amorphous InGaZnO4, Zn atom (bonded to 4 O; 3.32 Å from the defect) at an O vacancy (charge +2; the missing O was bonded to 2 In, 1 Ga and 1 Zn; nearest metals In at 2.3 Å, Zn at 2.4 Å, In at 2.5 Å, Ga at 2.8 Å and Zn at 3.3 Å) | HSE06 on r2SCAN geometries (remark: such values missed their lab check; a learned potential made the glass; the sign means little, as η is near 1) | quadrupole coupling C_Q of ⁶⁷Zn: -23.0 MHz